First-principles data

formula; space group; case; method; remark; result
AlB2-type titanium diboride; P6/mmm, #191; Pb on the Ti site (Pb_Ti), 1 out of 8; r²SCAN-L; -; near-Fermi-level density of states (DOS, window half-width ≈ 0.4 eV) 0.236 states/eV per atom
Y2Ir4Ge3Si; P-4m2; neutral Ir vacancy (site 1 of 3), 30-atom cell; r2SCAN; -; near-Fermi-level density of states (DOS, window half-width ≈ 0.4 eV) 0.473 states/eV per atom
Mn4LaSe8; R-3m, #166; neutral vacant Se site (Va_Se) (site 2 of 2), 26-atom supercell; AM05; doubtful: the cells may differ in a second way, such as a distortion that only some of them made, so their differences needn't come from the stated change; "near-Fermi-level density of states (DOS, window half-width ≈ 0.4 eV) 0.740 states/eV per atom; DOS spin polarization near E_F -3.48 %; net spin magnetisation per cell 23.84 Bohr magnetons; largest atomic spin magnetic moment 3.881 Bohr magnetons"
Ga2Ti3N; P4_132, #213; neutral vacant N site (Va_N), 24-atom supercell; HISS; -; near-Fermi-level density of states (DOS, window half-width ≈ 0.4 eV) 0.494 states/eV per atom